Simulation summary

Crystal & System & Theory & Remark & Result \\
\hline
methyl-terminated amorphous SiO$_2$ with residual OH (2.8 Si-CH$_3$ and 1.4 OH per nm²), a model of SiOCH & reaction CF3COOH → C2HO2F3(CH3)* (in which the surface's Si-C bond parts, with what it took from the surface in brackets), A = 1.45 nm², P = 10 Pa & transition-state theory on optB88-vdW//r2SCAN+rVV10 & r2SCAN+rVV10 missed its lab check on sticking probabilities; one patch of a glass that a learned potential made; the slab may have a lower form; with estimated vibrations & log10 k$_{fwd}$ (k$_{fwd}$ in s⁻¹, adsorbed reactant) at 250 °C -14.7 \\
oxidative addition reaction Co(CH$_2$CHCH$_2$)(CO)$_2$ + SiH$_4$ → CoH(CH$_2$CHCH$_2$)(SiH$_3$)(CO)$_2$ in the gas phase & - & transition-state theory with Eckart tunneling on r2SCAN-D4//ωB97X-D3(BJ) & the same calculation in ωB97M-V missed its lab check on rates; part of the path wasn't followed, so the barrier may be higher; overstated, as the saddle lies below the reactants; may be far slower at low pressure & log10 k$_{HPL}$ at 100 °C (k in cm³/molecule/s) -10.6; log10 k$_{HPL}$ at 200 °C (k in cm³/molecule/s) -11.3; log10 k$_{HPL}$ at 300 °C (k in cm³/molecule/s) -11.7; log10 k$_{HPL}$ at 400 °C (k in cm³/molecule/s) -11.9 \\
gas-phase dissociative electron attachment e⁻ + InH(NMe2)2 → InH(NMe2)⁻ + NMe2 & - & PBE0-D3(BJ)//ωB97X-D3(BJ) & not checked against measurements & 0 K thermochemical threshold energy 0.73 eV \\
amorphous In-Ga-O with In:Ga = 2:1 & O atom (bonded to 4 In; 3.37 Å from the defect) at an O vacancy holding one H (charge -1; as H on metal; the missing O was bonded to 2 In and 1 Ga; nearest metals In at 1.4 Å, In at 1.9 Å, Ga at 2.2 Å, In at 3.4 Å and In at 3.4 Å) & LAK on r2SCAN geometries & such values missed their lab check; a learned potential made the glass; metals trap two of the electrons, and in HSE06 such forms are almost never as stable as charge +1 & ¹⁷O quadrupole coupling constant (C_Q) 1.90 MHz \\
amorphous In-Ga oxide (In:Ga = 3:1) & O atom (bonded to 3 In and 1 Ga at 1.91 to 2.29 Å), defect-free, quenched sample 4 & r2SCAN with semicore states & such values missed their lab check; a learned potential made the glass; the sign means little, as η is near 1 & ¹⁷O quadrupole coupling constant (C_Q) -1.87 MHz \\
gas-phase oxidative addition Ru(tmm)(CO)2 + HI → RuH(tmm)I(CO)2 & tmm: trimethylenemethane & PBE0-D3(BJ)//ωB97X-D3(BJ) & the same calculation in ωB97M-V missed its lab check on transition metals' reaction enthalpies; a species has a lower, rearranged form; a species is a high-lying triplet, not what would really form & enthalpy of reaction at 298 K 24.3 kJ mol⁻¹ \\
In-Ga-Zn oxide (amorphous, 3:2:1 metal atomic ratio) & In atom (bonded to 6 O; 3.96 Å from the defect) at interstitial H (charge -1; as H on metal; nearest metals In at 1.9 Å, In at 2.0 Å, Ga at 2.8 Å, Ga at 3.0 Å and In at 3.5 Å) & r²SCAN & such values missed their lab check, which had only other elements; a learned potential made the glass; the structure isn't a minimum in HSE06; usually not the lowest form at this charge & indium-115 quadrupolar coupling C_Q 218 MHz; electric field gradient asymmetry parameter 0.82 \\
low-density non-crystalline InGaZnO$_4$ (mass density 5.53 g/cm³) & O atom (bonded to 2 In, 1 Ga and 1 Zn; 2.93 Å from the defect) at an O vacancy holding two H (charge 0; as two H on metals; the missing O was bonded to 2 In and 2 Zn; nearest metals In at 2.0 Å, Zn at 2.2 Å, In at 2.3 Å, Zn at 2.5 Å and Zn at 3.5 Å) & HSE06 on r2SCAN geometries & such values missed their lab check; a learned potential made the glass & ¹⁷O quadrupole coupling constant (C_Q) -4.10 MHz \\
P21/c phase of ZrO$_2$ & epitaxially strained to the (011) plane of the polar phase at -2% biaxial strain, in its own lowest-energy orientation & r2SCAN+rVV10 & not checked against measurements & short lattice constant of the pseudocubic cell 5.154 Å; median of the three pseudocubic lattice parameters 5.165 Å; long-axis lattice parameter of the pseudocubic cell 5.404 Å \\
alpha-CaF$_2$ & Cr-for-Ca substitution (CrCa) & DD-RSH-CAM & this charge state isn't settled & Cr–F nearest-neighbour bond length for charge 0 2.11 Å; Cr displacement from the ideal lattice site, charge state 0 0.00 Å; Cr–F nearest-neighbour bond length for charge -1 2.49 Å; Cr displacement from the ideal lattice site, charge state -1 0.00 Å; Cr–F nearest-neighbour bond length for charge -3 2.62 Å; Cr displacement from the ideal lattice site, charge state -3 0.60 Å \\
otherwise bare Si(001)-(2×1) strained −3.0% in plane & reaction H* + H* → H2(g) (recombinative desorption) at neighbouring atoms of two dimers in one row (Si-H and Si-H), periodic surface cell, 2.22 nm² & r2SCAN+rVV10 & a state with two lone dangling bonds may have a lower, spin-polarized form & difference in zero-point energy between the separated products and the reactant state (products minus reactant) -0.16 eV \\
Cu$_2$O(100) model of the Cu native oxide, with 5.6 bridging OH sites per nm² & reaction SiMe2(NMe2)2 → SiMe2(NMe2)* + NMe2* (with further changes of bonds; SiMe2(NMe2)2 = bis(dimethylamino)dimethylsilane), simulation cell cross-section 1.43 nm² & r2SCAN+rVV10 & this method missed its lab check on barriers; the saddle covers only part of the step & transition-state energy relative to the adsorbed state 1.47 eV; TS energy relative to separated reactants 0.40 eV \\